Computed values

At the HSE06 on r²SCAN geometries level, an O atom (bonded to 2 In and 1 Ga; 3.90 Å from the defect) at interstitial H (charge +1; as a hydroxyl; nearest metals In at 2.4 Å, In at 2.6 Å, Ga at 2.9 Å, In at 3.0 Å and Ga at 3.1 Å) in amorphous form of InGaZnO4 (remark: such values missed their lab check; a learned potential made the glass) shows a quadrupole coupling C_Q of ¹⁷O of 4.93 MHz. At the DFT (LDA) level, 3-layer InSe with AbbA BccB CaaC stacking (sites labeled bottom to top, uppercase for anions, carriers induced equally by top and bottom gates, Fermi-Dirac occupations at 300 K, frozen geometry, potential in the vacuum above minus that below, each extrapolated to midway between the highest and lowest atoms) (remark: the same calculation in r2SCAN+rVV10 missed its lab check) shows an electrostatic potential step with 3×10¹³ holes per cm² of -23.0 mV, an electrostatic potential step with 1×10¹³ holes per cm² of -24.7 mV, an electrostatic potential step with 0.3×10¹³ holes per cm² of -25.5 mV, an electrostatic potential step with no carriers of -25.8 mV, an electrostatic potential step with 0.3×10¹³ electrons per cm² of -28.2 mV and an electrostatic potential step with 1×10¹³ electrons per cm² of -32.3 mV. According to scalar-relativistic r²SCAN, the isolated neutral Na–Fe diatomic system (for the lowest state found, signed by the polarity of the iron end) has a dipole moment (0.15 Å apart) of 0.58 D, a dipole moment (0.2 Å apart) of 1.34 D, a dipole moment (0.25 Å apart) of 1.60 D, a dipole moment (0.3 Å apart) of 1.17 D, a dipole moment (0.35 Å apart) of 3.10 D and a dipole moment (0.4 Å apart) of 2.49 D. At the DFT-r2SCAN level, a Ga atom (neighbours O at 1.85, 1.85, 1.88 and 1.89 Å; nearest metal Ga at 2.74 Å; 5.07 Å from the defect) at an O vacancy (charge +1; the missing O was bonded to 1 In, 1 Ga and 2 Zn; nearest metals In at 1.8 Å, Zn at 2.4 Å, Zn at 2.4 Å, Ga at 2.7 Å and Zn at 3.4 Å) in non-crystalline In–Ga–Zn oxide with [In]:[Ga]:[Zn] = 1:1:2 (remark: a learned potential made the glass; this form is never the stable one in HSE06) shows a net s spin on the atom (in its PAW sphere) of 0.003 electrons, a net p spin on the atom (in its PAW sphere) of 0.004 electrons and a net d spin on the atom (in its PAW sphere) of 0.001 electrons. According to BEEF-vdW on rev-vdW-DF2 geometries, an ordered monolayer of the thiol C11H24S (R-SH → RS* + ½ H2, R = undecyl) on (0001) face of bare ruthenium (coverage 5.29 molecules nm⁻², 1 per surface cell) (remark: not checked against measurements) has a reaction energy per molecule (from the uncoated surface and the gas, negative if favourable) of -2.53 eV and a work function of the uncoated surface of 5.23 eV. At the DFT-PBEsol level, Ge(C) in 4H-silicon carbide (4H polytype, carbon h site, +1 charge state with 1 unpaired spin) (remark: rough, as its electronic state depends on the k-points) shows a distance from Ge to Si (the nearest Si) of 2.19 Å and a distance from Ge to Si (the 2nd to 4th nearest Si) of 2.20 Å. At the DFT (LDA) level, Y-Nb co-doped m-ZrO2 (P21/c), 6.25 cat% Y and 6.25 cat% Nb (unstressed, disorder represented by a single Zr28Y2Nb2O64 quasirandom cell) (remark: not checked against measurements) shows a shortest edge of the pseudocubic cell of 5.090 Å, a middle edge of the pseudocubic cell of 5.189 Å and a longest edge of the pseudocubic cell of 5.240 Å. According to r²SCAN+rVV10, the etch step (*O)3Si(SH) + HF(g) → (*O)2SiF(SH) + *OH (HF breaking the Si-O back bond) on (101)-oriented α-cristobalite SiO2 with 4.9 single surface silanol groups per square nanometer (simulation cell of 1.63 nm²) has a length of the new Si-F bond in the product of 1.60 Å and a length of the new O-H bond in the product of 0.96 Å.